Computed values

At the r2SCAN+rVV10, against HSE06's band edges level, C_N in c-BN shows an acceptor transition level of the dopant relative to the valence-band maximum of 1.29 eV and a deepest defect transition level, from the nearer of the VBM and CBM of 1.29 eV.
At the r2SCANh level, Ag₂₃SbBAs₇S₃₂ in Cm, no. 8 shows a formation enthalpy of -0.18 eV per atom.
According to r2SCAN, the (100) surface of Zr2CuAu3In2 in P-4m2 has a surface formation energy of 1.20 J/m^2.
According to r2SCAN, Ti₃TaNbC₄N in Cm, no. 8 has a net spin moment of 0.00 μ_B/atom.